EtOH adsorbed on amorphous Al2O3 with 7.2 F per nm², coverage 0.90 per nm², intact
functional: r²SCAN+rVV10
remark: one small patch, and a learned potential made the glass; the surface is metastable, as it has a lower form
shortest bond length between an O atom of the adsorbate and an Al atom of the surface: 1.91 Å
maximum adsorption-induced C–O bond length change: 0.052 Å
maximum adsorption-induced C–H bond length change: -0.012 Å